First-principles data

Q: What does r2SCAN give for CaPd5(0001) surface in No. 191?
A: The γ_surf is 1.4 J/m2.

Q: What does r2SCAN+rVV10 give for Sb4P3O16Se(010) surface in No. 8 (remark: perhaps lowered by a distortion)?
A: The γ_surf is 0.8 J/m2.